With ωB97M-V//r2SCAN+rVV10 with a CCSD(T) cluster correction, we obtain for the reaction O-H* + SiH3(NSi2H6) → O-SiH3* + disilazane on SiOCH model surface of methylated a-SiO2 (2.8 Si-CH3/nm², 1.4 OH/nm²) (1.45 nm² supercell) (remark: r2SCAN+rVV10 missed its lab check on barriers; one patch of a glass that a learned potential made; the slab may have a lower form) an apparent barrier (transition state vs. separated reactants) of 0.51 eV.